| Compound | Case | Theory | Remark | Result |
|---|---|---|---|---|
| amorphous oxide of In and Zn in the atomic ratio 1:3 | Zn atom (neighbours O at 1.94, 1.96 and 2.10 Å; H at 1.57 Å; nearest metal Zn at 2.82 Å; 1.57 Å from the defect) at an O vacancy holding one H (charge -1; as H on metal; the missing O was bonded to 1 In and 3 Zn; nearest metals In at 1.4 Å, Zn at 1.8 Å, Zn at 2.1 Å, Zn at 2.7 Å and Zn at 3.3 Å) | HSE06 on r2SCAN geometries | such values missed their lab check; a learned potential made the glass; it may ionize in a larger cell; metals trap two of the electrons, and in HSE06 such forms are almost never as stable as charge +1; the sign means little, as η is near 1 | C_Q (e²qQ/h) of ⁶⁷Zn -27.4 MHz; electric field gradient asymmetry parameter 0.95 |
| amorphous InGaZnO4 | Zn atom (bonded to 4 O; 2.95 Å from the defect) at interstitial H (charge +1; as a hydroxyl; nearest metals Ga at 2.4 Å, Zn at 2.5 Å, Zn at 2.7 Å, Zn at 2.8 Å and Ga at 2.9 Å) | r2SCAN | such values missed their lab check; a learned potential made the glass; includes a lasting rearrangement of the glass | C_Q (e²qQ/h) of ⁶⁷Zn -14.5 MHz; electric field gradient asymmetry parameter 0.65 |
| amorphous In-Ga-Zn oxide (In:Ga:Zn = 1:3:6) | Zn atom (bonded to 4 O; to 5 O without the defect; 3.62 Å from the defect) at an O vacancy holding two H (charge +2; as one H on metal and a hydroxyl; the missing O was bonded to 1 In, 1 Ga and 2 Zn; nearest metals Ga at 1.9 Å, Zn at 2.0 Å, Zn at 2.2 Å, In at 3.1 Å and Ga at 3.5 Å) | HSE06 on r2SCAN geometries | such values missed their lab check; a learned potential made the glass; the sign means little, as η is near 1 | C_Q (e²qQ/h) of ⁶⁷Zn 18.8 MHz |
| non-crystalline In–Ga–Zn oxide with [In]:[Ga]:[Zn] = 1:3:2 | Zn atom (bonded to 4 O at 1.92 to 2.01 Å), defect-free, quenched sample 4 | r2SCAN | such values missed their lab check; a learned potential made the glass | C_Q (e²qQ/h) of ⁶⁷Zn 14.8 MHz; electric field gradient asymmetry parameter 0.17 |
| non-crystalline In–Ga–Zn oxide with [In]:[Ga]:[Zn] = 2:1:1 | Zn atom (bonded to 4 O at 1.88 to 2.02 Å), defect-free, quenched sample 3 | r2SCAN with semicore states | such values missed their lab check; a learned potential made the glass | C_Q (e²qQ/h) of ⁶⁷Zn 22.4 MHz |
| amorphous oxide of In and Zn in the atomic ratio 1:2 | Zn atom (bonded to 5 O; 3.65 Å from the defect) at an O vacancy (charge 0; the missing O was bonded to 2 In and 2 Zn; nearest metals Zn at 1.7 Å, In at 1.8 Å, In at 2.1 Å, Zn at 2.9 Å and Zn at 3.5 Å) | r2SCAN | such values missed their lab check; a learned potential made the glass; it may ionize in a larger cell | C_Q (e²qQ/h) of ⁶⁷Zn -16.0 MHz; electric field gradient asymmetry parameter 0.13 |
| non-crystalline In–Ga–Zn oxide with [In]:[Ga]:[Zn] = 1:1:2 | Zn atom (bonded to 4 O; 3.58 Å from the defect) at an O vacancy (charge +2; the missing O was bonded to 1 In and 3 Zn; nearest metals Zn at 2.0 Å, Zn at 2.0 Å, Zn at 2.3 Å, In at 2.4 Å and In at 3.3 Å) | LAK on r2SCAN geometries | such values missed their lab check; a learned potential made the glass; includes a lasting rearrangement of the glass | C_Q (e²qQ/h) of ⁶⁷Zn -31.9 MHz |